Computed values

At the DFT (r2SCAN) level, an O atom (bonded to 2 In and 2 Zn; 3.41 Å from the defect) at interstitial H (charge +1; as a hydroxyl; nearest metals Zn at 2.4 Å, In at 2.6 Å, In at 2.7 Å, Zn at 2.9 Å and Zn at 3.0 Å) in InGaZnO4 (amorphous, quench rate = 3 K/ps) (remark: not checked against measurements; a learned potential made the glass; without the cell's charged background, about 0.2 eV higher per unit of positive charge; with the core hole its sign may differ) shows an O 1s BE shift (initial state only) vs. mean O BE of the defect-free film of -0.01 eV and an initial-state O 1s core-level shift (CLS) from the same atom's binding energy in the pristine structure of 0.04 eV.